First-principles data

SrCa2Al (space group P4mm) by DFT (PBEsol) → formation energy from the elements -0.08 eV/atom
BaYPt2 (space group P4/mmm) by hybrid DFT (HSE06) (remark: doubtful: it includes the strain energy of another functional's geometry) → formation energy from the elements -1.07 eV/atom
ScSe5 (space group Cmcm) by r2SCAN+D3(BJ) → formation energy from the elements -0.70 eV/atom
HgZn2SSe2 (space group I-4m2) by DFT (LDA) (remark: doubtful: it includes the strain energy of another functional's geometry) → formation energy from the elements -0.53 eV/atom
SrCa3Pt2Pd (space group R3m) by vdW-DF-C09 → formation energy from the elements -0.76 eV/atom
Rb2PdH4 (space group P42/mnm) by AM05 (remark: doubtful: it includes the strain energy of another functional's geometry) → formation energy from the elements -0.37 eV/atom
CsCdAs (space group P4/nmm) by MS1 (remark: doubtful: it includes the strain energy of another functional's geometry) → formation energy from the elements -0.43 eV/atom
KAgRuCl6 (space group P312) by DFT (PBEsol) → formation energy from the elements -0.88 eV/atom
Mg4AgIn5 (space group P4/mmm) by DFT (PBEsol) → formation energy from the elements -0.10 eV/atom
NiTa2Se6 (space group C2/m), 2D form, 1 layer by HSE06+D3(BJ) (remark: doubtful: it includes the strain energy of another functional's geometry) → formation energy from the elements -0.62 eV/atom
Be6NiO8 (space group Fm-3m) by DFT (r2SCAN) → formation energy from the elements -2.13 eV/atom
SrMgO2 (space group P3_121) by mBEEF → formation energy from the elements -2.90 eV/atom
VMo3 (space group Fm-3m) by PET-OMat-S (machine-learned potential) → formation energy from the elements -0.09 eV/atom
Mn5Fe7Co2Ge2 (space group Pm) by MACE-MPA-0 (machine-learned potential) → formation energy from the elements -0.01 eV/atom
NbSn2Se5S (space group Cm) by PET-OMAD-S (machine-learned potential) (remark: doubtful: it includes the strain energy of another functional's geometry) → formation energy from the elements -0.49 eV/atom
In5GaSe3S3 (space group Cm), 2D form, 1 layer by rev-vdW-DF2 (remark: doubtful: it includes the strain energy of another functional's geometry) → formation energy from the elements -0.51 eV/atom